Calculated properties

| Crystal | Space group | Case | Functional | Remark | E_surf [J/m²] |
|---|---|---|---|---|---|
| CrTa2 | I4/mmm | (001) surface plane, film 9.7 angstroms in thickness | HISS | doubtful: it includes the strain energy of another functional's geometry | 2.50 |
| Hf3N2 | R-3c | (10-11) surface, 6.8 Å film | DFT (r2SCAN) | - | 2.48 |
| Al3Pd2RhHf3 | P-62m | (10-10) surface plane, film 18.6 angstroms in thickness | r2SCAN+D3(BJ)-ATM | - | 2.33 |
| MoWGe2 | P-6m2 | (11-20) surface plane, film 7.9 angstroms in thickness | DFT (r2SCAN) | - | 2.15 |
| Y2CaSe4 | Imma | (110) surface plane, film 14.5 angstroms in thickness | DFT-PBEsol | - | 0.44 |
| β-U2N3 | - | (0001) surface plane, film 5.7 angstroms in thickness | DFT-PBEsol | - | 1.34 |
| Pt2CoGe4 | C2/m | (010) surface plane, film 8.3 angstroms in thickness | SevenNet-l3i5 (machine-learned potential) | - | 0.86 |
| Pt3Zn2 | R-3m | (0001) surface, 10.6 Å film | BEEF-vdW | doubtful: it includes the strain energy of another functional's geometry | 1.04 |
| BaPdS2 | Cmcm | (110) surface, 17.0 Å film | DFT (r2SCAN) | - | 0.40 |
| Rb2NiS2 | Immm | (100) surface, 10.3 Å film | HISS | doubtful: it includes the strain energy of another functional's geometry | 0.82 |
| Ga3PdSr2 | P-6m2 | (11-20) surface plane, film 8.7 angstroms in thickness | r2SCAN-L | doubtful: it includes the strain energy of another functional's geometry | 0.88 |
| Rb2K2BeAs2 | R-3m | (11-20) surface, 8.5 Å film | DFT (r2SCAN) | - | 0.34 |
| Pt2ScY | Fm-3m | (110) surface plane, film 7.1 angstroms in thickness | r2SCAN+SOC | - | 1.16 |
| CoTa5 | Cmmm | (010) surface plane, film 6.6 angstroms in thickness | DFT-PBEsol | - | 2.79 |
| PtLaAs | I4_1md | (110) surface plane, film 4.5 angstroms in thickness | DFT-PBEsol | - | 1.09 |
| RhSn | P63/mmc | (11-20) surface, 7.8 Å film | DFT-PBEsol | - | 1.51 |
| Hf2CrSi2 | P4/mbm | (100) surface, 6.4 Å film | hybrid DFT (HSE06) | doubtful: it includes the strain energy of another functional's geometry | 1.83 |
| BaHAt | P4/nmm | (100) surface, 14.2 Å film | PET-MAD-S 1.6 (machine-learned potential) | - | 0.34 |
| Cu2Tl2GeTe4 | Fmm2 | (110) surface plane, film 16.5 angstroms in thickness | hybrid DFT (HSE06) | - | 0.13 |
| Pb3CdSnTe5 | Cm | (010) surface, 6.7 Å film | HISS | doubtful: it includes the strain energy of another functional's geometry | 0.37 |
| HfIr2Zn | Fm-3m | (110) surface, 11.0 Å film | DFT (r2SCAN) | - | 2.28 |
| LaNiSiN | P4/nmm | (100) surface, 3.8 Å film | BEEF-vdW | doubtful: it includes the strain energy of another functional's geometry | 1.34 |
| Ta5Mo2 | I4/mmm | (001) surface, 11.4 Å film | DFT-PBEsol | - | 3.16 |
| Ga5Au2 | C2/c | (001) surface plane, film 7.4 angstroms in thickness | DFT-PBEsol | - | 0.62 |